First-principles data

crystal, case, theory, remark, adsorption energy (negative if bound) [eV]
"Hf(NEtMe)4 adsorbed on bare Ge(100), with buckled dimers (p(2×2))", associative (non-dissociative) adsorption at 0.39 nm⁻², ωB97M-V//r2SCAN+rVV10, the same calculation in r2SCAN+rVV10 missed its lab check, -3.03
"Hf(NMe2)4 adsorbed on hydroxylated monoclinic HfO2(001), with 7.6 bridging OH per nm²", "coverage 0.95 per nm², intact", ωB97M-V//r2SCAN+rVV10, "not checked against measurements; at best metastable, as a reacted form is lower in r2SCAN+rVV10", -2.74